We ran rev-vdW-DF2 on subsurface interstitial H under the Mo(110) surface (1.8 H atoms/nm², most stable site 2.15 to 4.3 Å deep) (remark: this method missed its lab check on pure metals) and found that its absorption energy per H atom with respect to H2 gas (negative when exothermic) is 0.62 eV and its energy relative to the H adatom is 1.33 eV.
When subsurface interstitial O under the Ru(10-10) surface (1.4 O atoms/nm², most stable site up to 2.15 Å deep) is calculated with RPBE on rescaled rev-vdW-DF2 geometries (remark: the same calculation in rev-vdW-DF2 missed its lab check on pure metals), the E_abs (O reference: H2O(g) − H2(g), exothermic if < 0) is 3.68 eV and the energy relative to the O adatom is 3.75 eV.